Computed values

ωB97M-V/SMD//B3LYP-D4 with no outer waters run on [SbOF3(OH)2]2- in aqueous media, singlet state, octahedral geometry finished: IAO charge on Sb = 2.44 e, mean q_IAO per F ligand = -0.68 e, intrinsic atomic orbital (IAO) partial charge of the oxo ligand = -1.24 e, IAO group charge averaged over the hydroxide ligands = -0.57 e, IAO partial charge of the most positively charged hydrogen atom = 0.393 e